Co2Ga2Se5 (P-3m1), on the lattice of Mn2Ga2Se5
functional: HSEsol
calculated bandgap energy: 0.00 eV

Ga$_4$CuRu$_3$ (R-3m, #166)
functional: MS-PBEl
calculated bandgap energy: 0.00 eV

C$_{12}$H$_4$I$_4$Se$_2$S$_4$ (P-1, #2)
functional: MS1
calculated bandgap energy: 0.00 eV

ZrHfBa$_2$F$_{12}$ (C222, #21)
functional: DFT (r2SCAN)
calculated bandgap energy: 7.20 eV